First-principles data

Crystal	Symmetry	System	Functional	Remark	Result	observed
Sr2Fe2OS2Cl2	I4/mmm	-1% uniaxial strain along [001]	HSE06	-	maximum local spin moment 3.572 Bohr magnetons; ΔE vs. the undeformed cell 0.504 meV/atom; uniaxial stress σ (positive in tension) -0.829 GPa	-
chalcostibite CuSbS2	Pnma	-1.5% uniaxial strain along [100]	PET-MAD-S 1.6 (machine-learned potential)	-	ΔE vs. the undeformed cell 1.409 meV/atom; uniaxial stress σ (positive in tension) -1.444 GPa	-
Ca2AuAs	#160	in the Ba2AuAs lattice	GW (G0W0 from r²SCAN)	-	calculated VBM–CBM gap 1.70 eV	-
B2 PdCu	#221	-1% (111) biaxial strain	r2SCAN	-	lattice parameter a 2.968 Å; density 10.80 g cm⁻³; average nearest-neighbor distance ⟨d_NN⟩ 2.560 Å; shortest center-to-vertex distance in the Cu coordination polyhedron 2.560 Å; first-shell Cu bond distance (max.) 2.600 Å; strain perpendicular to the (111) plane 0.753 %	unstrained PdCu (CsCl type, Pm-3m): a = 2.988 Å
alpha-lead(II) oxide	#129	+0.8% strain applied along the [100] axis	CAM-B3LYP	-	calculated VBM–CBM gap 4.50 eV	unstrained PbO (α, P4/nmm): band gap 1.96 eV (direct)
BeCd3O4	I-42m	-	r2SCAN	-	frequency of the lowest Γ-point optical mode (negative values denote imaginary frequencies) 83.27 cm^-1	-
Ga2Al5As2Sb5	R3m	-	PBEsol	-	volume 27.1 Å^3/atom	-
Sn2GeSi	C2	+1.2% uniaxial strain along [100]	GFN1-xTB (tight binding)	without LO-TO splitting	maximum zone-center phonon frequency (no LO-TO splitting) 450 cm^-1	-
Ag2In2Se3S	Pm	-	r2SCAN	-	mean nearest-neighbour (NN) distance of sulfur for a coordination number of 4 2.461 Å; mean nearest-neighbour (NN) distance of selenium for a coordination number of 4 2.678 Å	-
Zr2TiSSe5	Cm	at 0.5 GPa	BEEF-vdW	doubtful: the gap is so narrow that the bands may be crossed or inverted	calculated VBM–CBM gap 0.13 eV	-
LaMo2Si2C	#123	-	r2SCAN	-	bulk elastic modulus 174 GPa	-
Sn3TeSe5	#146	-1.5% (0001) biaxial strain	LDA	-	frequency of the lowest Γ-point optical mode (negative values denote imaginary frequencies) 54.13 cm^-1	-
Cd4ZnS3Te2	R3m	-	PBEsol	without LO-TO splitting	maximum zone-center phonon frequency (no LO-TO splitting) 308 cm^-1	-
In4AlP4Bi	#44	-	PET-OMAD-S (machine-learned potential)	-	bulk elastic modulus 60 GPa	-
Pt2AgGa2	#164	-	r²SCAN-L	-	volume 17.5 Å^3/atom	-
ordered Cs0.5Rb0.5CdP	#99	-	PET-MAD-S 1.6 (machine-learned potential)	-	formation energy per atom -0.48 eV atom⁻¹	-
Zn2Cd4SeTe5	P3m1	+3% biaxial strain in the (0001) plane, other dimensions held	PBEsol	-	frequency of the lowest Γ-point optical mode (negative values denote imaginary frequencies) 21.46 cm^-1	-
PbSiTeO6	#149	-	LDA	-	mean electronic dielectric constant ε_∞ 4.246; long-wavelength refractive index n_∞ averaged over polarisation directions 2.061; birefringence (n_e − n_o) 0.004	-
ordered Mg0.5Cd0.5S0.5Se0.5	#156	(0001) biaxial strain, ε_∥ = -1.5%, ε_⊥ = 0	HSE06	-	calculated VBM–CBM gap 2.43 eV	-
Be2Zn3STe4	#160	-	PBEsol	without LO-TO splitting	maximum zone-center phonon frequency (no LO-TO splitting) 575 cm^-1	-
Ba2AuO2I	R-3m	-	HSEsol	-	calculated VBM–CBM gap 3.34 eV	-
ordered Ga0.25Al0.75N	#215	under 5 GPa pressure	PET-OMat-S (machine-learned potential)	-	mean κ_lat (T = 300 K) 122.7 W m⁻¹ K⁻¹; lattice thermal conductivity (κ_xx + κ_yy + κ_zz)/3 at room temperature with one isotope per element 130.6 W m⁻¹ K⁻¹	-
BaAl2SiSn	#156	-	PET-OMAD-S (machine-learned potential)	-	frequency of the lowest Γ-point optical mode (negative values denote imaginary frequencies) 53.61 cm^-1	-
PtZn2	#139	in the PtAu2 lattice	HSE06	-	calculated VBM–CBM gap 0.00 eV	-